First-principles data

Calculations on neutral Se on the S site (Se_S) (site 1 of 3) in ordered GaSe0.25S0.75 (space group P3m1) (32-atom cell, μi = μi(pure element)) with PBE+D3(BJ) (remark: doubtful) yield an E_form of 0.35 eV. With DFT (LDA), we obtain for the neutral W vacancy (V_W) (site 1 of 2) in ordered W0.5Mo0.5SeTe (space group P3m1) (36-atom cell, μi = μi(pure element)) (remark: doubtful: it includes the strain energy of another functional's geometry) an E_form of 3.50 eV.